Computed values

Task: estimate the r2SCAN+rVV10 result for HfO$_{2}$:Fe (Pca2₁, 18.8% cation-site substitution, 4.69% of O sites vacant for charge balance) (fully relaxed, single Hf$_{26}$Fe$_{6}$O$_{61}$ SQS).
Answer: density 9.479 g/cc and effective infrared-active mode frequency 286 cm⁻¹

Q: What does optB88-vdW//rev-vdW-DF2 give for the reaction Al(Me-amd)(CH3)* → Al(Me-amd)* + CH3* on Al-terminated θ-CuAl2(001) precovered with 8.2 N per nm² (1.46 nm² cell, Me-amd: N,N'-dimethylacetamidinate) (remark: this method puts whole depositions too far uphill; the surface itself rearranges; the search may have missed a lower arrangement of the layer; may include a further rebuilding of the surface)?
A: The reaction energy E$_{rxn}$, non-interacting separate adsorbates is 1.10 eV.

Q: What does r2SCAN + T-matrix and Boltzmann transport give for a Pb atom occupying a Si lattice site (PbSi) in zinc-blende Ge$_{0.5}$Si$_{0.5}$ (modeled as ordered, uncharged defects at 1E20/cm³) (remark: this method missed its lab check; the real, disordered material conducts heat much less well)?
A: The κ$_{L}$ (300 K, boundary MFP 20 nm) is 8.09 W/(m K), the κ$_{L}$ (300 K, boundary MFP 100 nm) is 16.5 W/(m K) and the κ$_{L}$ (300 K, boundary MFP 1000 nm) is 25.8 W/(m K).

Q: What does RPBE at r2SCAN's lattice give for a P atom occupying a Si lattice site paired with a native O interstitial (P$_{Si}$–O$_{i}$) in α-quartz O$_{2}$Si (P3$_{2}$21) (charge +1, C1 symmetry, local vibrational mode: the highest of 2, shared by the defect's P and O, in a phonon gap) (remark: its lab check passed, but had no case like this)?
A: The harmonic vibrational wavenumber is 960 cm⁻¹.

Task: estimate the RPBE//rev-vdW-DF2 result for SiHOC(CH$_{3}$)(CHC(CH$_{3}$)(O))* → SiOC(CH$_{3}$)(CHC(CH$_{3}$)(O))* + H* on Ru(0001).
Answer: activation energy (E$_{a}$) relative to the adsorbed reactant state 0.28 eV

Q: What does r2SCAN+rVV10 give for MoO2Cl2 adsorbed on a full inhibitor layer of bis(dimethylamino)dimethylsilane (bound by SiMe2(NMe2)2 + H* → SiC4H12N* + C2H7N; 3.1 per nm²) on OH-terminated amorphous Ta$_{2}$O$_{5}$ (4.7 OH nm⁻²) (cell footprint 1.27 nm²) (remark: one patch of a glass that a learned potential made; the slab has a lower form)?
A: The nearest-neighbor distance from the molecule's Mo to inhibitor N is 2.35 Å, the z(Mo, precursor) − z(top heavy atom, undisturbed layer) is -0.2 Å and the total Bader charge of the adsorbed molecule is -0.22 e.

Q: What does DFT (r2SCAN) give for migration of the H interstitial in Ni$_{2}$Si (Pnma) (H adjacent to 2 Ni and 2 Si at the highest saddle for diffusion parallel to the (100) plane)?
A: The H Bader charge is -0.40 e and the hydrogen atomic volume V from Bader partitioning is 3.2 Å^3.

Task: estimate the HSE06 (relaxed in HSE06) result for the O-site F dopant in amorphous InGaZnO (In/Ga/Zn = 1/1/2) (at an O site with original bond lengths of 1.84 and 1.88 Å (Ga–O) and 1.97 Å (Zn–O)) (remark: a learned potential made the glass; not checked against measurements; one site in one model; includes a lasting rearrangement of the glass).
Answer: charge-state transition level (+1/−1) under the CBM -0.80 eV

Task: estimate the HSE06 on r2SCAN geometries result for an O atom (bonded to 1 Ga and 2 Zn; 2.50 Å from the defect) at an O vacancy holding two H (charge 0; as two H on metals; the missing O was bonded to 3 In and 1 Zn; nearest metals In at 1.8 Å, Zn at 2.0 Å, In at 2.2 Å, In at 2.6 Å and Ga at 3.5 Å) in a-InGaZnO$_{4}$ (remark: such values missed their lab check; a learned potential made the glass; includes a lasting rearrangement of the glass).
Answer: ¹⁷O quadrupole coupling C_Q (eQV_zz/h) 4.42 MHz

Task: estimate the r2SCAN+rVV10 result for a shorted capacitor of wurtzite Al0.67Sc0.33N (0001) between Al(111) electrodes (8 cation planes thick, ordered alloy with zigzag chains of the rarer cation, fcc Al strained to fit the film, abrupt single-domain model, with 1/3 N removed and 1/3 O added for each outermost cation at its top interface, polarized toward the top interface, at the interface that the polarization points toward) (remark: not checked against measurements; an electrode reconstructed).
Answer: interface distance d from the film's terminal cations to the electrode's first atomic layer 2.56 Å, intralayer buckling of the electrode's 1st layer 0.09 Å, net Bader charge on the half of the electrode adjacent to the interface -3.14 e/nm², average Bader charge per N atom in the film's outermost N layer -2.28 e, average Bader charge per O atom in the film's outermost O layer -1.63 e and largest outward offset of the film's N from its terminal cation layer -0.64 Å

Task: estimate the transition-state theory on ωB97M-V//r2SCAN+rVV10 result for HfCl4 adsorbed on a full inhibitor layer of (dimethylamino)trimethylsilane (bound by SiMe3(NMe2) → SiC3H9* + C2H6N*; 0.8 per nm²) on bare a-HfO$_{2}$ (cell footprint 1.19 nm²) (remark: not checked against measurements; one patch of a glass that a learned potential made; with estimated vibrations).
Answer: molecular desorption activation energy from the local Arrhenius slope at 250 °C 3.34 eV, log10 of the first-order rate constant for molecular desorption in s⁻¹ at 150 °C -22.6, log10 of the first-order rate constant for molecular desorption in s⁻¹ at 250 °C -15.0 and log10 of the first-order rate constant for molecular desorption in s⁻¹ at 350 °C -9.9

Q: What does PBEsol (partly with r2SCAN force constants) + T-matrix and Boltzmann transport give for a Sb atom occupying a B lattice site (SbB) in cubic AsB (F$\bar{4}$3m) (1 × 10²⁰ cm⁻³ defects in the +1 charge state, 1 unpaired electron each, excluding scattering by free carriers) (remark: the same calculation in r2SCAN missed its lab check on dopants that give free carriers; leaves out scattering by the defect's spin or reorientation; from a small supercell, whose images affect the defect strongly)?
A: The κ$_{L}$ (300 K, boundary MFP 20 nm) is 17.4 W/(m K), the κ$_{L}$ (300 K, boundary MFP 100 nm) is 42.5 W/(m K) and the κ$_{L}$ (300 K, boundary MFP 1000 nm) is 72.6 W/(m K).

Task: estimate the r2SCAN+rVV10 result for Pd grown pseudomorphically on the clean ZrN(100) surface (remark: this method missed its lab check on wetting).
Answer: adsorption energy per atom of the first monolayer, free-atom reference (positive = exothermic) 3.90 eV

Q: What does transition-state theory on rev-vdW-DF2//r2SCAN+rVV10 give for the reaction Mo(cht)(CO)3 → Mo(cht)(CO)2* + CO (Mo(cht)(CO)3 = tricarbonyl(cycloheptatriene)molybdenum) on amorphous Al2O3 with 7.2 OH per nm² (1.11 nm² cell, gas at 10 Pa) (remark: this method missed its lab check on sticking probabilities; one patch of a glass that a learned potential made; the slab has a lower form)?
A: The lg(r$_{net}$ / s⁻¹) per site, competing pathways excluded, T = 150 °C is -8.1, the lg(r$_{net}$ / s⁻¹) per site, competing pathways excluded, T = 250 °C is -7.0, the lg(r$_{net}$ / s⁻¹) per site, competing pathways excluded, T = 350 °C is -6.2 and the lg(r$_{net}$ / s⁻¹) per site, competing pathways excluded, T = 450 °C is -5.6.

Q: What does B3LYP-D4/C-PCM give for the sixth intermediate in the aqueous cleavage of the Si-N bond of Si(NH2)3-N(SiH3)2 (a cluster model of silicon nitride) by water (helped by NH4⁺) (3 further explicit waters, etchant at 1 mol/L, associative path; at this point: adduct)?
A: The distance between the central Si and the leaving N is 2.039 Å.

Q: What does DFT (r2SCAN) give for a Ga atom (bonded to 5 O; 3.57 Å from the defect) at interstitial H (charge -1; as H on metal; nearest metals Ga at 1.6 Å, Ga at 1.9 Å, Ga at 2.8 Å, Ga at 2.9 Å and Ga at 2.9 Å) in amorphous Ga2O3 (remark: such values missed their lab check; a learned potential made the glass; usually not the lowest form at this charge; the sign means little, as η is near 1)?
A: The C_Q(⁷¹Ga) is 16.7 MHz and the quadrupolar asymmetry is 0.98.

Q: What does r2SCAN-D4//ωB97X-D3(BJ) give for the reaction Co(CO)(NO)(PF3)(g) → Co(NO)(PF3)(g) + CO(g) (remark: not checked against measurements)?
A: The bond dissociation energy at 0 K is 2.05 eV.

Q: What does DFT (r2SCAN) give for an In atom (bonded to 6 O; 3.72 Å from the defect) at an O vacancy holding one H (charge -1; as H on metal; the missing O was bonded to 2 In and 1 Ga; nearest metals Ga at 1.5 Å, In at 1.7 Å, In at 2.3 Å, Ga at 3.8 Å and In at 3.9 Å) in amorphous phase of In-Ga-Zn-O with 2:1:1 cation stoichiometry (remark: such values missed their lab check, which had only other elements; a learned potential made the glass; metals trap two of the electrons, and in HSE06 such forms are almost never as stable as charge +1)?
A: The quadrupole coupling constant C_Q of ¹¹⁵In is 234 MHz and the quadrupolar asymmetry is 0.31.

Task: estimate the DFT (r2SCAN) result for Al on Zr's site next to F on O's site in HfZrO4 (Pc) (polar orthorhombic phase, Hf and Zr in alternate (001) planes, charge 0, on the O site with 2 Zr at 2.04 to 2.16 Å and 1 Hf at 2.13 Å) (remark: such values missed their lab check, which had only other elements).
Answer: defect-induced change in the 3d binding energy of one zirconium atom 3.2 Å from the center of the defect (initial-state model, relative to the perfect crystal) 0.14 eV and defect-induced change in the 3d binding energy of one zirconium atom 3.9 Å from the center of the defect (initial-state model, relative to the perfect crystal) -0.31 eV

Q: What does r2SCAN+rVV10 give for an isolated Ru adatom on Cu(100) with 25% Pb in the top layer (remark: this method missed its lab check on metal adatoms; the added element's arrangement is assumed; one such structure, met by chance)?
A: The adsorption energy of the atom from vacuum, after it has incorporated into or reconstructed the surface is -5.503 eV.

Q: What does LAK + Boltzmann transport with a constant relaxation time give for hexagonal Mg$_{2}$Ni (structure optimized with r2SCAN) (remark: the same calculation in r2SCAN missed its lab check on Hall coefficients for a constant mean free path; the mean Hall coefficient's sign depends on the scattering that is assumed)?
A: The 295 K ordinary Hall coeff. (low field, B along a, − for electrons, + for holes) is 1.98 ×10⁻¹⁰ m³/C, the weak-field ordinary Hall constant at 295 K for a c-axis field (positive if hole-like) is 0.480 ×10⁻¹⁰ m³/C and the low-field ordinary Hall constant at 295 K, averaged over field directions (positive if hole-like) is 1.48 ×10⁻¹⁰ m³/C.

Task: estimate the rev-vdW-DF2 result for CH$_{3}$CH$_{2}$OH(ads) → CH$_{3}$CHOH(ads) + H(ads) on Rh(111) at a CO precoverage of 9.9 nm⁻² (1.01 nm² of surface per periodic cell) (remark: not checked against measurements; includes a transfer of charge that depends on the cell, and is probably overstated).
Answer: reaction energy E$_{rxn}$, non-interacting separate adsorbates 0.05 eV

Q: What does B2GP-PLYP-D3(BJ)//ωB97X-D3(BJ) give for the gas-phase dissociation Ti(NH2)(NMe2) → Ti(NH2) + NMe2 (remark: not checked against measurements; a structure keeps a stray imaginary mode)?
A: The bond dissociation energy at 0 K is 3.62 eV.

Task: estimate the RPBE result for an N dangling bond (backed by two Si) near the interface of Si$_{3}$N$_{4}$ on the polar faces of Al$_{0.25}$Ga$_{0.75}$N (5.2 Å into the amorphous Si3N4 from interface 1, the metal face, (0001), of Al0.25Ga0.75N against Si3N4, total charge 0, reaction: N• + H2 → N-H + H) (remark: one path at one site in one model; not checked against measurements).
Answer: relative energy of the initial state (zero: separated neutral dangling bond and H$_{2}$ gas molecule) 0.74 eV, TS energy referenced to the separated reactants, neutral dangling bond and gas-phase H$_{2}$ 1.29 eV, E$_{FS}$ relative to neutral DB + H$_{2}$(g) 0.74 eV and ΔE$_{rxn}$ (separated reactants → separated products) 0.39 eV

Q: What does r2SCAN-D4/SMD//B3LYP-D4 give for the Si–O bond-breaking reaction in H$_{3}$PO$_{4}$-assisted aqueous hydrolysis of a low-k organosilicate, modeled by the Si(CH$_{3}$)$_{3}$-OSiH$_{3}$ cluster (3 additional explicit water molecules, 1 M etchant, direct pathway without adduct formation) (remark: this method missed its lab check)?
A: The Gibbs free energy of the reactant complex relative to the separated reactants at 25 °C is 17.0 kJ/mol, the Gibbs energy of activation Δ‡G at 25 °C referenced to the separated reactants (Si–O bond making and breaking, 2 hydrogen transfers) is 101.8 kJ/mol and the free energy of the product complex with respect to the isolated reactants at 25 °C is 25.9 kJ/mol.

Q: What does RPBE on rescaled r2SCAN geometries give for N migration by the interstitial mechanism in IrSi (Pnma) (remark: not checked against measurements; reaching this path from the most stable site may cost more)?
A: The [010] migration barrier ΔE$_{mig}$ without zero-point vibrational energy (ZPVE) is 1.12 eV and the diffusion barrier along [010] with r2SCAN zero-point correction is 1.08 eV.

Task: estimate the r2SCAN+rVV10 on rev-vdW-DF2 geometries result for an ordered monolayer of the thiol C12H26S (R-SH → RS* + ½ H2, R = dodecyl) on pristine Mo(110) (grafting density 3.58 molecules/nm², 1 per simulation cell) (remark: this kind of calculation missed its lab check; such changes were mostly too negative).
Answer: work function shift ΔΦ on coating -1.67 eV

Q: What does B2GP-PLYP-D3(BJ)//ωB97X-D3(BJ) give for the gas-phase dissociative ionization e⁻ + MoCpCl → MoCl + Cp⁺ + 2 e⁻ (remark: not checked against measurements)?
A: The 0 K thermochemical threshold energy is 12.31 eV.

Q: What does harmonic transition-state theory on r2SCAN+rVV10//rev-vdW-DF2 give for CH$_{3}$C* → CH$_{3}$* + C* on the Si-terminated C49-TiSi$_{2}$(021) surface (a < c < b) (remark: the same calculation in rev-vdW-DF2 missed its lab check on barriers)?
A: The log10 of the forward rate coefficient in s⁻¹ at 200 °C is -2.7, the log10 of the forward rate coefficient in s⁻¹ at 300 °C is 0.0, the log10 of the forward rate coefficient in s⁻¹ at 400 °C is 1.9 and the lg(k$_{rev}$/s⁻¹) at 300 °C, site-normalised, unit coverages is -4.2.

Task: estimate the r2SCAN+rVV10 on r2SCAN geometries result for an extra Ru atom in phosphosilicate glass with one P to eight Si (q = 0, mean over supercells) (remark: not checked against measurements; the glass is a bond-switching model).
Answer: diffusion barrier for 10 Å of travel starting at the global-minimum site 1.97 eV

Q: What does HSE06-D3//r2SCAN+rVV10 give for AlCl3 adsorbed on GaN(0001) with 3/4 ML F (three F per four top Ga atoms) (coverage 0.95 per nm², reacted: split into AlCl2 (on F and Ga) and Cl (on Ga), 1 Al-Cl bond opened) (remark: not checked against measurements; the slab has an unscreened polarization field; counts from the monomer, though the vapour can be largely dimers; other products may be lower)?
A: The reaction energy for chemisorption from the gas, with reaction at the surface (negative = exothermic) is -4.06 eV.

Task: estimate the B3LYP-D4/C-PCM with no outer waters result for [Zn(C$_{8}$H$_{4}$O$_{4}$)(H$_{2}$O)$_{5}$] dissolved in water (octahedral, singlet, ligand bound by 1 carboxyl O; ligand, in any protonation state: phthalate).
Answer: r(Zn–O_carboxyl) 2.039 Å, shortest zinc–water bond length 2.122 Å and maximum Zn–O(water) bond length 2.164 Å